Simulation summary

* vacant O site in amorphous In–Ga oxide (In:Ga = 3:1), 180-atom model no. 1: DFT (r2SCAN) (remark: a learned potential made the glass; not checked against measurements) long-range migration barrier from the lowest-energy site, charge state +2 1.34 eV
* an O vacancy in amorphous In-Ga oxide (In:Ga = 1:5), 180-atom sample no. 2: DFT (r2SCAN) (remark: a learned potential made the glass; not checked against measurements) long-range migration barrier from the lowest-energy site, charge state +2 1.59 eV
* a-In-Ga-Zn-O (In:Ga:Zn = 2:2:1) containing an H_i defect, 168-atom model no. 7: DD-PBE0 (remark: a learned potential made the glass; the activation energy is too high, to judge by measurements) long-range migration barrier from the lowest-energy site, charge state +1 1.34 eV
* a-Ga-Zn-O (Ga:Zn = 1:5) containing an H_i defect, 150-atom model no. 6: DFT (r2SCAN) (remark: a learned potential made the glass; the activation energy is too high, to judge by measurements) long-range migration barrier from the lowest-energy site, charge state +1 1.32 eV
* H interstitial defect in a low-density amorphous InGaZnO4 network (5.24 g cm⁻³), 168-atom model no. 6: hybrid DFT (HSE06) (remark: a learned potential made the glass; the activation energy is too high, to judge by measurements) long-range migration barrier from the lowest-energy site, charge state +1 1.46 eV
* vacant O site in amorphous In–Ga oxide (In:Ga = 2:1), 180-atom model no. 1: HSE06 (relaxed in HSE06) (remark: a learned potential made the glass; not checked against measurements) long-range migration barrier from the lowest-energy site, charge state +2 1.23 eV
* an O vacancy in amorphous In-Ga-Zn oxide (In:Ga:Zn = 2:3:1), 174-atom sample no. 1: hybrid DFT (HSE06) (remark: a learned potential made the glass; not checked against measurements) long-range migration barrier from the lowest-energy site, charge state +2 1.68 eV
* a-In-Ga-Zn-O (In:Ga:Zn = 5:1:6) containing an H_i defect, 162-atom model no. 1: HSE06 (relaxed in HSE06) (remark: a learned potential made the glass; the activation energy is too high, to judge by measurements) long-range migration barrier from the lowest-energy site, charge state +1 1.16 eV
* interstitial H in amorphous In-Ga-Zn oxide (In:Ga:Zn = 3:1:1), 168-atom sample no. 6: HSE06 (relaxed in HSE06) (remark: a learned potential made the glass; the activation energy is too high, to judge by measurements) long-range migration barrier from the lowest-energy site, charge state +1 1.48 eV
* vacant O site in amorphous In–Zn oxide (In:Zn = 2:1), 168-atom model no. 6: DD-PBE0 (remark: a learned potential made the glass; not checked against measurements) long-range migration barrier from the lowest-energy site, charge state +2 0.92 eV
* an O vacancy in amorphous In-Ga-Zn oxide (In:Ga:Zn = 4:1:1), 174-atom sample no. 2: HISS (remark: a learned potential made the glass; not checked against measurements; corrected for the glass's own relaxation) long-range migration barrier from the lowest-energy site, charge state +2 1.65 eV
* a-In-Ga-Zn-O (In:Ga:Zn = 1:4:1) containing an H_i defect, 174-atom model no. 8: HISS (remark: a learned potential made the glass; the activation energy is too high, to judge by measurements) long-range migration barrier from the lowest-energy site, charge state +1 1.79 eV
* a-In-Ga-Zn-O (In:Ga:Zn = 1:3:2) containing an H_i defect, 168-atom model no. 2: hybrid DFT (HSE06) (remark: a learned potential made the glass; the activation energy is too high, to judge by measurements) long-range migration barrier from the lowest-energy site, charge state +1 1.38 eV
* O vacancy in amorphous In–Ga–Zn–O with a cation ratio In:Ga:Zn of 1:3:6, 154-atom model no. 6: HSE06 (relaxed in HSE06) (remark: a learned potential made the glass; not checked against measurements; corrected for the glass's own relaxation) long-range migration barrier from the lowest-energy site, charge state +2 1.33 eV
* a-In-Ga-Zn-O (In:Ga:Zn = 4:2:3) containing an H_i defect, 168-atom model no. 6: hybrid DFT (HSE06) (remark: a learned potential made the glass; the activation energy is too high, to judge by measurements) long-range migration barrier from the lowest-energy site, charge state +1 1.17 eV
* O vacancy in amorphous In–Ga–Zn–O with a cation ratio In:Ga:Zn of 3:2:1, sample-averaged value: HSE06 (relaxed in HSE06) (remark: a learned potential made the glass; not checked against measurements) long-range migration barrier from the lowest-energy site, charge state +2 1.38 eV